1. TiNiSi2 in Pmn2_1, #31, (100)-oriented surface, 5.7 Å thick: PBE average DOS within approximately ±0.2 eV of the Fermi level 0.724 states/eV per atom
2. ZnGaAlO4 in Imma, #74: HSE06@PBE theoretical E_g 5.03 eV
3. tavorite LiHFePO5: PBE (remark: not the ground state) max. atomic spin moment m_s 3.871 μ_B
4. HfSSe in P2/m, #10, 2D form, 2L: HSE06@PBE ionization energy 6.26 eV
5. Sc6AlIn3N10 in Pm, #6: PET-MAD-S 1.6 (machine-learned potential) bulk modulus B 200 GPa
6. In3Ga3Se4Te2, 2D form: r2SCAN harmonic mean of the directional hole effective masses 0.317 m0
7. WMo in Cmmm, #65, (100)-oriented surface, 4.7 Å thick: PET-MAD-S 1.6 (machine-learned potential) E_surf 3.99 J/m²
8. CsKH2F4 in I422, #97: PBEsol (remark: without LO-TO splitting) top zone-centre optical mode 1634 cm⁻¹
9. YNbO4 (yttrium orthoniobate) in P2/c, #13, (001)-oriented surface, 7.9 Å thick: SCAN (remark: doubtful: it includes the strain energy of another functional's geometry) E_surf 1.05 J/m²
10. HfSiO4 (hafnium(IV) silicate) in Cmmm, #65, (010)-oriented surface, 13.0 Å thick: LDA ionization energy 7.50 eV
11. W2Ag in Fmmm, #69, (001)-oriented surface, 6.9 Å thick: PBEsol E_surf 4.03 J/m²
12. ZrCuSiAs in P4/nmm, (100) surface, 7.3 Å film: r2SCAN workfunction 4.60 eV
13. HfTiSe4 in P-3m1, #164, Bi_Se (next to 3 Ti), 1 out of 16: r²SCAN+D3(BJ) (remark: doubtful: the average over energy may be far from the value at the Fermi level itself, and can even change the other way) average DOS within approximately ±0.4 eV of the Fermi level 0.269 states/eV per atom
14. Nb2C (niobium hemicarbide) in P-3m1, #164, (11-20)-oriented surface, 6.3 Å thick: PBE workfunction 3.35 eV
15. hexagonal lanthanum sesquioxide, F_O (6-fold site), doped with 11.1% fluorine and biaxially strained by -1% in the (0001) plane: PBEsol a 3.866 Å, unit-cell edge length c 6.145 Å, average distance from the dopant site to its 6 nearest neighbors 2.813 Å, relative change in mean atomic volume 0.222 %
16. ZrO2 (zirconium(IV) oxide) in P4_2/nmc, #137, (100)-oriented surface, 10.8 Å thick: LDA electron affinity χ 2.70 eV; vs observed: ZrO2 (phase not stated): electron affinity = 2.5 eV
17. NbSeSBr2 in C2/m, #12, 2D form, 2L: HSE06@PBE electron affinity χ 3.86 eV
18. Au5CuSn6 in P-3m1, #164, (10-10)-oriented surface, 7.5 Å thick: PET-OMAD-S (machine-learned potential) E_surf 0.68 J/m²
19. LaYV2O8 in I-4m2, #119, (100)-oriented surface, 3.6 Å thick: PBE theoretical min. direct gap 3.494 eV
20. BeZn3S3Se in R3m, #160: LDA electron band mass 0.18 m0
21. ZnI2 (zinc(II) iodide) in P4_2/nmc, #137, 2D form, 3L: LDA ionization energy 5.98 eV
22. GeSb2Se2Te2 in R3m, #160, Cd_Sb (next to 6 Se), 1 out of 8: rev-vdW-DF2 (remark: doubtful) unit-cell edge length c 40.07 Å
23. Zn4SeTe3 in R3m, #160, Bi_Te (site 3 of 3), 1 out of 12: PBE a 4.289 Å, unit-cell edge length c 42.40 Å, average distance from the dopant site to its 4 nearest neighbors 2.694 Å, relative change in mean atomic volume 0.380 %
24. hcp aluminium, H_i^0, 36 atoms/cell: PBEsol average DOS within approximately ±0.4 eV of the Fermi level 0.404 states/eV per atom